DFT results

HSE06 gives MgScCuSn in F-43m (remark: doubtful) a DOS within ~0.2 eV of EF of 0.338 states/eV per atom and an average electron speed at the Fermi level of 4.779 10⁵ m/s.